r2SCAN run on amorphous InGaZnO4, O atom (neighbours Ga at 1.89 Å (which has 4 O), Zn at 1.98 Å (4 O), Zn at 2.15 Å (5 O); H at 2.23 Å; 2.23 Å from the defect) with the most spin in its sphere at interstitial H (charge 0; as H on metal; nearest metals Zn at 1.7 Å, Ga at 2.2 Å, Zn at 2.8 Å, Ga at 2.8 Å and Ga at 3.0 Å) (remark: a learned potential made the glass; this form is never the stable one in HSE06) finished: s-channel spin population in the atom's projector augmented-wave sphere = 0.007 electrons, α minus β p-electron population in the atom's PAW sphere = 0.228 electrons